First-principles data

[LDA] tetragonal AgZnPO4 (silver zinc phosphate) (#82), (100) surface plane, 5.1 Å slab: EA = 4.99 eV